DFT results

Calculations on monoclinic NaLi2ScBr6 (space group C2) with r²SCAN+rVV10 shifted to the HSE06 gap yield a refractive index along c* at a wavelength of 589 nm of 1.85, a n (E ∥ a, λ = 589 nm) of 1.88 and a n (E ∥ b, λ = 589 nm) of 1.88.
With r²SCAN+U+rVV10, we obtain for monoclinic NiNCl2 (space group C2/m) a CBM effective mass of 4.60 m_e.
Calculations on tetragonal Zn3Ga2Cr12S24 (space group I-4m2) with r²SCAN yield a shear modulus G of 43.6 GPa, a Young's modulus (Y) of 112 GPa, a lateral contraction ratio ν of 0.28, a density of 3.85 g/cm^3, a K of 86.1 GPa and a universal anisotropy index A^U of 0.19.
With HSE06, we obtain for orthorhombic Sr6Br7Cl5 (space group Amm2) a computed smallest direct gap of 5.91 eV and a computed band gap including spin-orbit coupling of 5.86 eV.
With r²SCAN, we obtain for Ti(SeO3)2 (space group R3) a bandgap (r2SCAN, SOC not included) of 2.71 eV.
With r²SCAN+U, we obtain for tetragonal K6Co2O5 (space group P42/mnm) a mean Bader charge on potassium atoms of 0.80 e, a mean Bader charge on cobalt atoms of 1.01 e and a mean Bader charge on oxygen atoms of -1.37 e.
Calculations on K2TlTiBr6 (space group P-1) with r²SCAN+U+rVV10 yield a mean energy of the filled titanium 3d states measured from the valence band edge of -2.09 eV, a Br 4p orbital occupancy per atom of 5.5 and a mean energy of the filled bromine 4p states measured from the valence band edge of -2.30 eV.
With r²SCAN+rVV10, we obtain for monoclinic Tl3Bi2ScSe6 (space group C2/m) a Tl 6s orbital occupancy per atom of 1.9, a mean energy of the filled thallium 6s states measured from the valence band edge of -4.88 eV, a Tl 6p orbital occupancy per atom of 1.0, a Bi 6s orbital occupancy per atom of 2.0, a mean energy of the filled bismuth 6s states measured from the valence band edge of -10.55 eV and a Bi 6p orbital occupancy per atom of 2.3.
Calculations on trigonal MnGeTeO6 (space group P312) with r²SCAN+U yield a Te 5s orbital occupancy per atom of 0.7, a mean energy of the filled tellurium 5s states measured from the valence band edge of -10.47 eV, a Te 5p orbital occupancy per atom of 1.3, a mean energy of the filled tellurium 5p states measured from the valence band edge of -6.22 eV, an O 2p orbital occupancy per atom of 5.0 and a mean energy of the filled oxygen 2p states measured from the valence band edge of -3.50 eV.
Calculations on trigonal K2CoAgH6 (space group P-3m1) with r²SCAN yield a H 1s orbital occupancy per atom of 1.3 and a mean energy of the filled hydrogen 1s states measured from the valence band edge of -3.08 eV.
Calculations on orthorhombic Ru2Zn3Sn2 (space group Pnma) with r²SCAN yield a Sn 5p orbital occupancy per atom of 2.9 and an E_F-referenced center of mass of the occupied Sn 5p partial DOS of -3.51 eV.
Calculations on monoclinic Ba2Cu2ZrS5 (space group C2/m) with r²SCAN yield a mean Bader charge on barium atoms of 1.48 e, a mean Bader charge on copper atoms of 0.48 e, a mean Bader charge on zirconium atoms of 2.15 e and a mean Bader charge on sulfur atoms of -1.21 e.